First-principles data

When a-Ga-Zn-O (Ga:Zn = 1:1) containing an O_i defect (at a site where it rests at charge 0 as a peroxide ion, with O bonded to Zn at 1.96 Å, Zn at 2.07 Å, and O bonded to Zn at 2.03 Å, Zn at 2.16 Å, Zn at 2.19 Å, Zn at 2.42 Å) is calculated with HSE06 (relaxed in HSE06) (remark: a learned potential made the glass; not checked against measurements, and a related check on crystals missed; one site in one model; may include the glass's own relaxation), the transition level ε(0/2-) measured from the VBM is 1.20 eV.

When an extra Rh atom in silicon-rich hydrogenated amorphous silicon nitride (SiN:H) with 13% H (mean over cells' lowest sites) is calculated with HSE06 on r2SCAN geometries (remark: not checked against measurements; the glass is a bond-switching model; a charge between them is left out, as it didn't stay on the guest; inside a band), the transition level ε(3+/+) measured from the VBM is -0.06 eV.

We ran HSE06 on a substitutional tantalum impurity at the indium site (Ta$_{In}$) in zinc-blende InP (lowest-energy configuration for each charge state) and found that its transition level ε(+/0) measured from the VBM is 0.94 eV, its pressure coefficient of the (+1/0) transition level relative to the valence band maximum is -9 meV/GPa and its shift per unit pressure of the (+1/0) trap depth measured from the conduction band edge, E$_{C}$ − E$_{T}$ is 97 meV/GPa.

When Ga adatom on free-standing monolayer 2H-WSe$_{2}$ is calculated with rev-vdW-DF2 (remark: such values missed their lab check), the transition level ε(+/0) measured from the VBM is 1.07 eV, the transition level ε(+/0) measured down from the CBM is 0.53 eV, the (+1/0) transition level referenced to vacuum is -4.24 eV, the transition level ε(0/-) measured from the VBM is 1.82 eV, the transition level ε(0/-) measured down from the CBM is -0.22 eV and the (0/-1) transition level referenced to vacuum is -3.50 eV.

We ran r²SCAN on a titanium–hydrogen defect pair (Ti$_{Si}$–H$_{i}$) in β-Si$_{3}$N$_{4}$ (lowest-energy configuration for each charge state) (remark: not checked against measurements) and found that its transition level ε(+/0) measured from the VBM is 2.38 eV, its pressure coefficient of the (+1/0) transition level relative to the valence band maximum is 9 meV/GPa and its shift per unit pressure of the (+1/0) trap depth measured from the conduction band edge, E$_{C}$ − E$_{T}$ is 6 meV/GPa.

When a substitutional gold impurity at the aluminum site (Au$_{Al}$) in α-Al$_{2}$O$_{3}$ (overall spin moment 1 μB when the defect charge is -1, 0 μB when it is -2) is calculated with DD-r2SCAN, the transition level ε(-/2-) measured from the VBM is 5.14 eV and the transition level ε(-/2-) measured down from the CBM is 5.01 eV.

When a fluorine–sulfur defect pair (F$_{O}$–S$_{O}$) in monoclinic HfO$_{2}$ (lowest-energy configuration for each charge state) is calculated with HSE06 (remark: its two charges lie on unlike sites or axes; not checked against measurements), the transition level ε(+/-) measured from the VBM is 5.32 eV, the pressure coefficient of the (+1/-1) transition level relative to the valence band maximum is 25 meV/GPa and the shift per unit pressure of the (+1/-1) trap depth measured from the conduction band edge, E$_{C}$ − E$_{T}$ is -25 meV/GPa.

We ran DD-RSH-CAM on Li on Ge's site in alpha-quartz GeO2 in P3121 (remark: not converged with the cell's size; the host's gap may be too wide) and found that its transition level ε(3+/2+) measured from the VBM is 3.18 eV and its transition level ε(3+/2+) measured down from the CBM is 5.20 eV.

We ran HSE06 on arsenic at an interstitial site (As$_{i}$) in cubic MgZn$_{7}$Se$_{8}$ in F-43m (alloy with an ordered atomic arrangement) (remark: a lower state may be missing; a charge may not be stable; the host's gap may be too narrow; this method missed its lab check) and found that its transition level ε(+/0) measured from the VBM is 1.53 eV, its transition level ε(+/0) measured down from the CBM is 0.97 eV, its transition level ε(0/-) measured from the VBM is 1.74 eV and its transition level ε(0/-) measured down from the CBM is 0.75 eV.

We ran r²SCAN on a boron–vacancy defect pair (B$_{C}$–V$_{C}$) in 4H-SiC in P6$_{3}$mc (C_k–C_k site pair, M(q = +1) = 0 μ_B, M(q = 0) = 1 μ_B) (remark: this method missed its lab check) and found that its transition level ε(+/0) measured from the VBM is 1.51 eV and its transition level ε(+/0) measured down from the CBM is 1.10 eV.

When interstitial Au in Pb2ZrTiO6 in R3m is calculated with HSE06 (remark: a lower state may be missing; spin-orbit coupling matters here, and is left out; less sure for a partly filled d or f shell; an unsure finite-size correction; the host's gap is unsure; this method missed its lab check), the transition level ε(5+/3+) measured from the VBM is 0.48 eV and the transition level ε(5+/3+) measured down from the CBM is 3.44 eV.

When a phosphorus–yttrium defect pair (P$_{Si}$–Y$_{Hf}$) in hafnon (HfSiO$_{4}$) (lowest-energy configuration for each charge state) is calculated with r²SCAN (remark: its two charges lie on unlike sites or axes; not checked against measurements), the transition level ε(0/2-) measured from the VBM is 5.11 eV, the pressure coefficient of the (0/-2) transition level relative to the valence band maximum is 23 meV/GPa and the shift per unit pressure of the (0/-2) trap depth measured from the conduction band edge, E$_{C}$ − E$_{T}$ is 1 meV/GPa.